Compound; Symmetry; Case; Functional; Remark; Result
ordered Sr0.5Ca0.5GaHF4; I4/mmm; under biaxial strain of +1% in the (100) plane; PET-OMat-S (machine-learned potential); -; "total energy per atom referenced to zero strain 1.235 meV per atom; avg. in-plane stress (+ = tension) 1.355 GPa"
Ga2InBP4; Pm; -; PET-OMAD-S (machine-learned potential); -; average volume per atom 18.9 Å³/atom
Ga5InAs6; P3m1; -; DFT-PBEsol; -; "volumetric mass density 5.296 g/cm3; mean NN distance 2.473 angstrom; a-axis length 4.068 angstrom; c 19.98 angstrom; In-site bond length averaged over the 4 nearest neighbours 2.577 angstrom"
AlBP2; C2/m; -; rev-vdW-DF2; -; average volume per atom 15.8 Å³/atom
Mg2CdWTe6; Fm-3m; -; DFT-PBE; doubtful: it includes the strain energy of another functional's geometry; ΔE relative to Imm2 482.5 meV per atom
zinc silicon nitride; R3m; (0001) plane strained biaxially by +1.5%, remaining dimensions unchanged; PBE0@PBE; -; calculated lowest direct band-gap energy E_dir 2.569 eV
HfWCN; R3m; at 15 GPa; MACE-MPA-0 (machine-learned potential); -; average volume per atom 10.6 Å³/atom
WS2; -; sheet; DFT-PBEsol; -; E_vac − E_CBM 3.62 eV